First-principles data

crystal	symmetry	system	method	remark	result
NiHfO₃	R3c, No. 161	-	PBEsol	-	ΔEf -2.33 eV/atom
NiB₇	Imma, No. 74	-	a learned potential, on a structure that the potential relaxed and DFT didn't	-	MLIP-relaxed volume (no DFT relaxation) 7.45 Å^3/atom; MLFF formation energy E_form of the MLFF-optimised structure without DFT re-optimisation 0.107 eV/atom; ΔE_MLIP vs. competing phases (MLIP-relaxed, not DFT-relaxed) 167 meV per atom
Hf₃CrC₃	Cm, No. 8	neutral vacant carbon site (Va_C)	r²SCAN	-	vacancy-induced Δμ_tot 1.69 Bohr magnetons
Sn₂Ge₂O₇	P1̄, No. 2	-	HSE06	-	calculated direct band gap 3.11 eV; calculated band gap with SOC 3.08 eV
thiospinel NiRh₂S₄	-	-	r²SCAN	-	calculated band gap Eg 0.00 eV
Mn₃Co₄Al	I4/mmm, No. 139	-	r²SCAN	-	total magnetic moment per atom 1.50 μ_B/atom
Bi₁₂AlO₂₀	I23, No. 197	-	r²SCAN	-	total magnetic moment per atom 0.00 μ_B/atom
CsTi₂₇Mo₆C₃₀O₆	P3̄1m, No. 162	-	r²SCAN	-	volume 11.1 Å^3/atom
ThCN	C2/m, No. 12	-	r²SCAN	-	volume 17.0 Å^3/atom
La₁₂BiMg₆Pt₄IrO₃₆	P1̄, No. 2	-	HSEsol	-	calculated band gap with SOC 2.18 eV; theoretical density 8.05 g/cm³; formation energy ΔEcp relative to the most competing phases 15 meV per atom
Cs₂Ti₆O₆N₃	P3̄, No. 147	-	r²SCAN	-	theoretical density 3.34 g/cm³; formation energy ΔEcp relative to the most competing phases 29 meV per atom; energy of cohesion 6.10 eV/atom; density of states at the Fermi level 0.40 per eV per atom
Lu₂Se₂S	R3̄m, No. 166	-	rev-vdW-DF2	-	theoretical density 7.07 g/cm³; formation energy ΔEcp relative to the most competing phases 87 meV per atom
PbFCl-type PbIF	-	-	r2SCAN+rVV10	-	bulk modulus B 27 GPa
AlV₂O₄	Fd3̄m, No. 227	-	r2SCAN, with faces that a learned potential relaxed and DFT didn't	-	formation energy of a 5 nm nanoparticle from MLIP-relaxed slabs (no DFT relaxation) -2.668 eV/atom
Mg₁₂Zn₃TcTe₁₆	I4̄3m, No. 217	-	r2SCAN+rVV10	-	wavenumber of the lowest optical phonon at the Γ point 38 cm^-1
CoCrO₄	P622, No. 177	-	r2SCAN+U+rVV10	-	ΔEf -1.42 eV/atom
hcp Pt	P63/mmc	-	r²SCAN	-	total magnetic moment per atom 0.00 μ_B/atom
K8Hg3CdTe4	Pm-3m	(110) surface	r2SCAN+rVV10	-	surface energy γ 0.34 J/m²
NbOsBe₂	Fm3̄m, No. 225	-	r²SCAN	-	total magnetic moment per atom 0.00 μ_B/atom
Ca₂₃HgSb₈(BO₃)₈	P3, No. 143	-	r²SCAN	-	electron effective mass in the lightest direction 0.21 m_e; interband spacing to the next-higher band at the electron band edge 1.44 eV; minimum energy separation to the next conduction band for states near the CBM 1.37 eV; magnitude of the exchange splitting of the conduction band edge 0.00 eV; minimum eigenvalue of the hole effective-mass tensor 1.50 m_e; largest principal effective mass of holes 17.51 m_e
Lu4Sc11O21	P-1	-	PBEsol	-	volume 11.2 Å^3/atom
Lu₂MgO₄	Fd3̄m, No. 227	(100) surface	r²SCAN	may be polar	surface energy γ 1.78 J/m²
MgZn₇O₈	Cm, No. 8	-	r²SCAN	-	ε_elec from r2SCAN 4.06
Al₄BiSb₃	P4̄3m, No. 215	(100) surface	r²SCAN	-	ΔE_ads of undissociated NH₃ at the r²SCAN level -1.35 eV